{"formula": "zirconium disilicide (ZrSi₂)", "sg": "Cmcm, no. 63", "case": "C49 phase (c < a < b setting), uniaxial tension along [001], lateral stresses relaxed", "xc": "DFT-PBEsol", "remark": "not checked against measurements; in r2SCAN an instability sets in before the peak", "engineering tensile strain at the peak stress [%]": 20}
{"formula": "hydroxylated α-Al2O3(0001), with 15.3 bridging OH per nm²", "case": "band of the O-H stretch of hydrogen-bonded OH bonded to two Al and Ti (the lower in wavenumber of 2 such; one mode per cell) at the reacting site after the step O-SiMe3* + TiCl4 → O-TiCl3* + SiMe3Cl (earlier: SiMe3(NMe2) binds at O-H and loses NMe2 as HNMe2), 1.4 nm² cell", "xc": "rev-vdW-DF2", "remark": "such values missed their lab check in r2SCAN+rVV10; the product may have lower forms", "harmonic wavenumber [cm-1]": 3260}
{"formula": "SiHBr₃(ads) → SiHBr₂(ads) + Br(ads) on the W(110) surface", "xc": "harmonic transition-state theory on r2SCAN+rVV10//rev-vdW-DF2", "remark": "the same calculation in rev-vdW-DF2 missed its lab check on barriers; it probably has a faster way to split", "log10 of the forward rate constant in s⁻¹ (200 °C)": 11.9, "log10 of the forward rate constant in s⁻¹ (300 °C)": 12.0, "log10 of the forward rate constant in s⁻¹ (400 °C)": 12.1, "log10 of the backward rate constant in s⁻¹ (300 °C, per site at unit coverages)": -16.5, "log10 of the reaction probability per collision from the gas (300 °C)": 0.0}
{"formula": "one C atom on free-standing pristine monolayer 1H-WS2", "xc": "RPBE-D3(0) on r2SCAN+rVV10 geometries", "remark": "r2SCAN+rVV10 missed the one such barrier measured; the top is a crossing of two spin states, not a saddle; partly strain, at r2SCAN+rVV10's lattice constant", "energy relative to the free atom (at the transition state for passing through) [eV]": -1.00}
{"formula": "amorphous Ga-Zn-O with Ga:Zn = 1:5", "case": "O atom (neighbours Zn at 1.91 Å (which has 4 O), Zn at 1.99 Å (4 O), Zn at 2.02 Å (5 O), Zn at 2.03 Å (4 O); 3.3 Å from the defect) at an O vacancy (charge 0; the missing O was bonded to 2 Ga and 1 Zn; nearest metals Ga at 1.3 Å, Ga at 1.5 Å, Zn at 2.6 Å, Zn at 3.1 Å and Zn at 3.1 Å), spectral broadening 1 eV, measured ZnO peak used as the energy calibration standard", "xc": "LAK with a full core hole on r2SCAN geometries", "remark": "such values missed their lab check; a learned potential made the glass", "onset of the O K-edge absorption (where the cross-section reaches 0.25 Mb) [eV]": 532.21, "centroid of the O K-edge absorption (over 528 to 548 eV) [eV]": 538.64, "peak energy of the O K-edge absorption (1st of 2 peaks) [eV]": 534.9, "peak energy of the O K-edge absorption (2nd of 2 peaks) [eV]": 545.8}
{"formula": "GaSb", "sg": "F-43m", "case": "in uniaxial strain normal to (110), lateral lattice held", "xc": "DFT-r2SCAN", "volume change (at 1.2% tensile strain) [%]": 1.2, "volume change (at 3% tensile strain) [%]": 3.0, "volume change (at 6% tensile strain) [%]": 6.0, "volume change (at 9% tensile strain) [%]": 9.0, "volume change (at 12% tensile strain) [%]": 12.0, "volume change (at 15% tensile strain) [%]": 15.0}
{"formula": "α-cristobalite SiO₂(101) slab bearing 4.9 single silanols (≡Si-OH) per square nanometer of surface", "case": "band of the bend of CH bonded to two C and Hf (the 6th highest in wavenumber of 6 such; 6 modes per cell) at the reacting site before the step O-Hf(C5H5)2Cl* + H2O → O-Hf(C5H5)2(OH)* + HCl (earlier: HfCp2Cl2 binds at O-H and loses Cl as HCl), cell covering 1.6 square nanometres", "xc": "r2SCAN+rVV10", "remark": "such values missed their lab check in r2SCAN+rVV10", "harmonic wavenumber (intensity-weighted mean) [cm-1]": 839, "harmonic wavenumber with D in place of H [cm-1]": 645}
{"formula": "bare monoclinic HfO2(001)", "case": "surface O atom (bonded to 4 Hf; 2.8 Å below the adsorbate-free surface's top heavy atom) beside intact adsorbed CHF3, coverage 0.95 per nm²", "xc": "r2SCAN ΔSCF on r2SCAN+rVV10 geometries", "remark": "its lab check passed, but had no case like this; the surface is metastable, as it has a lower form; a bond of the surface opens", "core-level O 1s binding energy (from the vacuum level of the adsorbate-free surface, calibrated to one measured line) [eV]": 536.06, "core-level O 1s binding-energy shift (relative to the substrate's own line) [eV]": 0.02, "initial-state part of the O 1s shift (relative to the substrate's own line) [eV]": -0.02, "final-state (screening) part of the O 1s shift (relative to the substrate's own line) [eV]": 0.04}